Computed values

Calculations on Bi2BeK4 (space group R-3m) with Slack's formula on r2SCAN+rVV10's elastic constants yield a lattice thermal conductivity estimated with the Slack equation at room temperature of 0.3 W/(m K).